{"compound": "the reaction CH3CH(CH2)NC(CH3)NCH(CH3)CH3* → CH3CH(CH3)NC(CH3)NC(CH2)CH3* + H* on Al-terminated θ-CuAl2(001)", "method": "harmonic transition-state theory on rev-vdW-DF2", "remark": "this method missed its lab check on barriers", "log10 of the forward rate constant in s⁻¹ (200 °C)": 4.2, "log10 of the forward rate constant in s⁻¹ (300 °C)": 5.7, "log10 of the forward rate constant in s⁻¹ (400 °C)": 6.9, "log10 of the backward rate constant in s⁻¹ (300 °C, per site at unit coverages)": 7.5}
{"compound": "ring-opening step cyclo[CCHCHCHCH]* -> CHCHCHCHC* on the Ru(10-15) surface", "method": "harmonic transition-state theory on optB88-vdW//rev-vdW-DF2", "remark": "the same calculation in rev-vdW-DF2 missed its lab check on barriers", "log10 of the forward rate constant in s⁻¹ (200 °C)": 4.8, "log10 of the forward rate constant in s⁻¹ (300 °C)": 6.2, "log10 of the forward rate constant in s⁻¹ (400 °C)": 7.2, "log10 of the backward rate constant in s⁻¹ (300 °C)": 5.0}